According to r²SCAN+rVV10, RuO4 adsorbed on a full inhibitor layer of benzotriazole (bound by benzotriazole → C6H4N3* + ½ H2; 5.0 per nm²) on bare TiN(100) surface (simulation cell cross-section 1.78 nm²) (remark: not checked against measurements; it binds more strongly between the inhibitors; the adsorbed precursor is ionized, so this holds only at about one per cell) has a molecular adsorption energy (negative if bound) of -0.79 eV.
According to ωB97M-V//r²SCAN+rVV10, (3-aminopropyl)triethoxysilane adsorbed on a-SiO$_2$ (4.1 OH/nm²) (simulation cell cross-section 1.45 nm²) (remark: not checked against measurements; one patch of a glass that a learned potential made; the slab has a lower form) has a molecular adsorption energy (negative if bound) of -1.76 eV.
At the rev-vdW-DF2//r²SCAN+rVV10 level, AlCl3 adsorbed on Ru (0001), bare (simulation cell cross-section 1.01 nm²) (remark: this method missed its lab check on desorption) shows a molecular adsorption energy (negative if bound) of -2.29 eV.
At the ωB97M-V//r²SCAN+rVV10 level, MoO2Cl2 adsorbed on a full inhibitor layer of CF3C2H4SH (bound by CF3C2H4SH + NH2* → C3H4SF3* + NH3; 3.4 per nm²) on a-Si$_3$N$_4$ with 4.3 NH$_2$/nm² and 4.3 NH/nm² (simulation cell cross-section 1.16 nm²) (remark: not checked against measurements; one patch of a glass that a learned potential made; the slab has a lower form) shows a molecular adsorption energy (negative if bound) of -0.56 eV.